Within DFT (r2SCAN), Rh5IrZn6 (space group Cmmm) is found to have an average Bader volume of Rh of 16.1 Å^3, an average Bader volume of Ir of 18.2 Å^3 and an average Bader volume of Zn of 10.3 Å^3.
Ho1 Li1 Se3 Sr1 (space group C2/m) was studied in r2SCAN+rVV10, where its average Bader volume of Li equals 4.0 Å^3, its average Bader volume of Sr equals 19.3 Å^3, its average Bader volume of Ho equals 15.8 Å^3 and its average Bader volume of Se equals 36.9 Å^3.
Within r2SCAN+rVV10, Cl6 K1 La1 Li2 (space group R3) is found to have an average Bader volume of K of 20.9 Å^3, an average Bader volume of Li of 3.6 Å^3, an average Bader volume of La of 22.1 Å^3 and an average Bader volume of Cl of 31.7 Å^3.
Within DFT (r2SCAN), SrScB12 (space group P4/mmm) is found to have an average Bader volume of Sr of 16.3 Å^3, an average Bader volume of Sc of 12.6 Å^3 and an average Bader volume of B of 9.2 Å^3.
Within DFT (r2SCAN), Mg4 Pd5 Ti1 (space group P4/mmm) is found to have an average Bader volume of Mg of 5.6 Å^3, an average Bader volume of Ti of 10.4 Å^3 and an average Bader volume of Pd of 24.8 Å^3.
Ba3 Mn1 N3 (space group P63/m) was studied in DFT (r2SCAN), where its average Bader volume of Ba equals 29.4 Å^3, its average Bader volume of Mn equals 14.4 Å^3 and its average Bader volume of N equals 17.6 Å^3.
Within DFT (r2SCAN), La2ThPN5 (space group I4/mcm) is found to have an average Bader volume of La of 17.2 Å^3, an average Bader volume of Th of 19.2 Å^3, an average Bader volume of P of 3.5 Å^3 and an average Bader volume of N of 13.8 Å^3.
Within r2SCAN+U, Ba4CuIr2O9 (space group P1) is found to have an average Bader volume of Ba of 23.0 Å^3, an average Bader volume of Cu of 12.2 Å^3, an average Bader volume of Ir of 11.7 Å^3 and an average Bader volume of O of 13.1 Å^3.
Within DFT (r2SCAN), K2 O7 P2 Pb1 (space group P-1) is found to have an average Bader volume of K of 18.9 Å^3, an average Bader volume of Pb of 22.4 Å^3, an average Bader volume of P of 2.9 Å^3 and an average Bader volume of O of 16.2 Å^3.
Within DFT (r2SCAN), F4 Fr1 Zn1 (space group I4/mcm) is found to have an average Bader volume of Fr of 36.4 Å^3, an average Bader volume of Zn of 7.5 Å^3 and an average Bader volume of F of 14.5 Å^3.
BaPtZn3 (space group Cmcm) was studied in DFT (r2SCAN), where its average Bader volume of Ba equals 29.1 Å^3, its average Bader volume of Pt equals 25.1 Å^3 and its average Bader volume of Zn equals 19.0 Å^3.
Within r2SCAN+rVV10, Cs2CuAmCl6 (space group Fm-3m) is found to have an average Bader volume of Cs of 36.5 Å^3, an average Bader volume of Cu of 11.6 Å^3, an average Bader volume of Am of 19.9 Å^3 and an average Bader volume of Cl of 29.8 Å^3.
Within DFT (r2SCAN), Ba1 In9 Rh2 (space group P6/mmm) is found to have an average Bader volume of Ba of 31.5 Å^3, an average Bader volume of Rh of 20.6 Å^3 and an average Bader volume of In of 24.8 Å^3.
Within r2SCAN+rVV10, Ag1 Cl8 Cs4 Rb3 (space group C2/m) is found to have an average Bader volume of Cs of 39.2 Å^3, an average Bader volume of Rb of 28.1 Å^3, an average Bader volume of Ag of 24.0 Å^3 and an average Bader volume of Cl of 37.2 Å^3.
Within r2SCAN+U, orthorhombic perovskite CaCrO3 is found to have an average Bader volume of Ca of 10.9 Å^3, an average Bader volume of Cr of 6.7 Å^3 and an average Bader volume of O of 11.6 Å^3.
Within r2SCAN+U, VP2O6 (space group C2/c) is found to have an average Bader volume of V of 10.2 Å^3, an average Bader volume of P of 2.8 Å^3 and an average Bader volume of O of 14.7 Å^3.
Within DFT (r2SCAN), Cs1 Cu1 F6 Mg1 (space group Imma) is found to have an average Bader volume of Cs of 36.1 Å^3, an average Bader volume of Cu of 6.9 Å^3, an average Bader volume of Mg of 4.4 Å^3 and an average Bader volume of F of 14.2 Å^3.
L21 ScPt2In was studied in DFT (r2SCAN), where its average Bader volume of Sc equals 9.9 Å^3, its average Bader volume of Pt equals 22.5 Å^3 and its average Bader volume of In equals 15.3 Å^3.
Within r2SCAN+rVV10, Ge3 Se2 Te1 (space group P21/m) is found to have an average Bader volume of Ge of 20.2 Å^3, an average Bader volume of Te of 32.6 Å^3 and an average Bader volume of Se of 27.8 Å^3.
Au2 Ir1 Sc4 (space group R-3m) was studied in DFT (r2SCAN), where its average Bader volume of Sc equals 11.8 Å^3, its average Bader volume of Ir equals 27.1 Å^3 and its average Bader volume of Au equals 34.2 Å^3.
Within r2SCAN+rVV10, arsenic triselenide (space group R-3m) is found to have an average Bader volume of As of 17.4 Å^3 and an average Bader volume of Se of 26.9 Å^3.
Within DFT (r2SCAN), Ag3 Cu2 Zn7 (space group P2/m) is found to have an average Bader volume of Cu of 13.2 Å^3, an average Bader volume of Ag of 17.4 Å^3 and an average Bader volume of Zn of 14.1 Å^3.
Ac1 La1 O8 Pa2 (space group I-4m2) was studied in DFT (r2SCAN), where its average Bader volume of La equals 17.5 Å^3, its average Bader volume of Ac equals 19.8 Å^3, its average Bader volume of Pa equals 15.5 Å^3 and its average Bader volume of O equals 13.1 Å^3.
Na14Zn2S9 (space group P-3) was studied in DFT (r2SCAN), where its average Bader volume of Na equals 10.3 Å^3, its average Bader volume of Zn equals 14.4 Å^3 and its average Bader volume of S equals 44.1 Å^3.
Within r2SCAN+U+rVV10, Cl8 Cu2 Os1 Tl1 (space group P-1) is found to have an average Bader volume of Tl of 31.3 Å^3, an average Bader volume of Cu of 13.5 Å^3, an average Bader volume of Os of 13.5 Å^3 and an average Bader volume of Cl of 27.0 Å^3.
C7H8AgN3O4 (space group P-1) was studied in r2SCAN+rVV10, where its average Bader volume of Ag equals 20.3 Å^3, its average Bader volume of C equals 9.6 Å^3, its average Bader volume of O equals 14.9 Å^3, its average Bader volume of N equals 9.8 Å^3 and its average Bader volume of H equals 5.2 Å^3.
Within DFT (r2SCAN), Cu1 Rb1 S4 Sm2 (space group Cmcm) is found to have an average Bader volume of Rb of 25.9 Å^3, an average Bader volume of Sm of 17.9 Å^3, an average Bader volume of Cu of 13.8 Å^3 and an average Bader volume of S of 30.2 Å^3.
Ag1 Pd1 (space group P-6m2) was studied in DFT (r2SCAN), where its average Bader volume of Pd equals 16.4 Å^3 and its average Bader volume of Ag equals 15.6 Å^3.
Within r2SCAN+rVV10, Mo1 Re2 Te4 (space group P1) is found to have an average Bader volume of Mo of 14.4 Å^3, an average Bader volume of Re of 16.4 Å^3 and an average Bader volume of Te of 32.3 Å^3.
Within DFT (r2SCAN), Ag2 La6 Pd1 (space group Amm2) is found to have an average Bader volume of La of 29.7 Å^3, an average Bader volume of Pd of 29.5 Å^3 and an average Bader volume of Ag of 33.5 Å^3.
Within DFT (r2SCAN), Mg4Pd2Ag (space group R-3m) is found to have an average Bader volume of Mg of 6.9 Å^3, an average Bader volume of Pd of 37.5 Å^3 and an average Bader volume of Ag of 24.8 Å^3.
Lu2 O6 Sr3 (space group I4/mmm) was studied in DFT (r2SCAN), where its average Bader volume of Sr equals 17.9 Å^3, its average Bader volume of Lu equals 12.8 Å^3 and its average Bader volume of O equals 16.8 Å^3.